Compound; Space group; System; Functional; Remark; Result
SnGe₃S₂Se₂; No. 6; -; optB88-vdW; -; lowest ω_opt(Γ) (< 0 if imaginary) 29.88 cm^-1
SnSiO4; Cmmm; -0.8% biaxial strain in the (100) plane; LDA; -; "lowest ω_opt(Γ) (< 0 if imaginary) 129.9 cm^-1; ε∞ (isotropic average) 3.992"
LiAsF6; R-3; -1% uniaxial strain along [11-20]; PBEsol; -; "lowest ω_opt(Γ) (< 0 if imaginary) 85.90 cm^-1; ε∞ (isotropic average) 2.068; isotropically averaged refractive index n(λ → ∞) 1.438"
HfTiO₄; No. 119; under an applied pressure of 10 GPa; LDA; doubtful; lowest ω_opt(Γ) (< 0 if imaginary) 95.28 cm^-1